Simulation summary

Crystal, System, Theory, Remark, Adsorption energy of the pre-reaction complex (negative if exothermic) [eV], Reaction energy from separated reactants to product [eV]
H-terminated Si(100)-(2×1) (one H per dimer atom), "etch step (*Si)2(*SiH)Si(NH2) + H2O(g) → (*Si)2Si(NH2)(OH) + *SiH2 (H2O breaking the Si-Si dimer bond), computational cell spanning 1.18 nm² in the surface plane", HSE06-D3(BJ)//r2SCAN+rVV10, not checked against measurements, -0.32, -0.90